1. VNbNiO₆ [P1, no. 1]: r2SCAN total magnetic moment per atom 0.22 μ_B/atom
2. GaNiPt₂ [P4/mmm, no. 123], shear strain of +4.5% between the [001] and [100] directions: r2SCAN total magnetic moment per atom 0.22 μ_B/atom
3. CrPb2 [P6222]: TASK (remark: not the ground state) total magnetic moment per atom 1.54 μ_B/atom
4. MnGa2S4 [I-4], +1.5% biaxial strain in the (001) plane: rVV10+U total magnetic moment per atom 0.71 μ_B/atom
5. Al₂CuCo₃ [P4mm, no. 99], under biaxial strain of +3% in the (001) plane: PBEsol total magnetic moment per atom 0.42 μ_B/atom
6. Ni7Ge [Fm-3m], +1.2% biaxial strain in the (001) plane: MS1 total magnetic moment per atom 0.48 μ_B/atom
7. NiFe₂Re [P4/mmm, no. 123], at 2.5 GPa: r2SCAN total magnetic moment per atom 0.87 μ_B/atom
8. VInCaF₆ [P312, no. 149], uniaxial strain ε = -0.75% along [0001]: PBEsol total magnetic moment per atom 0.22 μ_B/atom
9. Rb2VF4 [I4/mmm], -1% biaxial strain in the (001) plane: r2SCAN+D3(BJ) total magnetic moment per atom 0.00 μ_B/atom
10. AlIrCoTa [Pmmm, no. 47]: PBEsol total magnetic moment per atom 0.14 μ_B/atom
11. PbNiFe₂ [F-43m, no. 216]: PBEsol+SOC total magnetic moment per atom 1.34 μ_B/atom
12. FeCuBaYO₅ [P4mm, no. 99], uniaxial strain ε = +1% along [001]: PBEsol (remark: not the ground state) total magnetic moment per atom 0.49 μ_B/atom
13. PdCo₂Ni [P4mm, no. 99]: r2SCAN total magnetic moment per atom 1.20 μ_B/atom
14. Co₂ZrCa [P4/mmm, no. 123], in the unit cell of CaZrIr₂: vdW-DF-cx total magnetic moment per atom 0.14 μ_B/atom
15. PbAl₂Co₂Si [Imma, no. 74]: GAM total magnetic moment per atom 0.17 μ_B/atom
16. RhIrCoW [I-4m2, no. 119]: LDA total magnetic moment per atom 0.36 μ_B/atom
17. MoSSe [P2₁/m, no. 11], in the unit cell of SnSSe: rVV10 total magnetic moment per atom 0.66 μ_B/atom
18. PdFe₄Hf [F-43m, no. 216]: HSE06 total magnetic moment per atom 1.73 μ_B/atom
19. IrDySi₃ [I4mm, no. 107], uniaxial strain ε = -2% along [100]: r2SCAN (remark: doubtful: the cells may be in different spin or electronic states, so their differences needn't come from the stated change) total magnetic moment per atom 0.93 μ_B/atom
20. VTe₂ [P-6m2, no. 187], under biaxial strain of +1% in the (0001) plane: SOGGA total magnetic moment per atom 0.31 μ_B/atom
21. bunsenite (NiO): rVV10 (remark: not the ground state) total magnetic moment per atom 0.92 μ_B/atom
22. Cu₄NbIn [F-43m, no. 216]: PBEsol total magnetic moment per atom 0.25 μ_B/atom
23. MnBa₂TeO₆ [Fm-3m, no. 225], under biaxial strain of +1.5% in the (001) plane: PBE0 (remark: not the ground state) total magnetic moment per atom 0.50 μ_B/atom
24. MnSr₂O₃ [Immm, no. 71]: LDA total magnetic moment per atom 0.57 μ_B/atom
25. Fe5Ga [C2/m], +1.6% uniaxial strain along [010]: LDA total magnetic moment per atom 1.89 μ_B/atom
26. Ru₂TbB₂ [I4/mmm, no. 139]: PBEsol total magnetic moment per atom 1.23 μ_B/atom
27. NiCN₂ [Cmcm, no. 63]: r2SCAN-L total magnetic moment per atom 0.00 μ_B/atom
28. Gd3InO [P-4m2]: PBEsol total magnetic moment per atom 0.00 μ_B/atom
29. AlZnSm₂ [Cmmm, no. 65]: PBEsol total magnetic moment per atom 2.98 μ_B/atom
30. NiF₃ [Pm-3m, no. 221], in the unit cell of TiF₃: optB88-vdW (remark: doubtful) total magnetic moment per atom 0.37 μ_B/atom
31. BaIrSiO6 [P312], -1% uniaxial strain along [11-20]: PBEsol total magnetic moment per atom 0.14 μ_B/atom
32. ErSeF [P4/nmm], on the lattice of ErSF: HSE12s total magnetic moment per atom 0.98 μ_B/atom